compound; space group; case; method; remark; result; experiment
AlO3Sc; Pnma, No. 62; -; hybrid DFT (HSE06); without LO-TO splitting; highest Γ-point phonon frequency 821 cm⁻¹; -
epsilon-H2Zr; I4/mmm, No. 139; -; DFT (r2SCAN); -; bulk modulus K 138 GPa; bulk modulus 125 GPa
Ni3P3Y; I4/mmm, No. 139; (107) surface, no spin; DFT-PBEsol; -; E_surf 1.15 J m⁻²; -
AsMnPd15S15; P1, No. 1; (1-10) surface; DFT (r2SCAN); -; E_surf 0.88 J m⁻²; -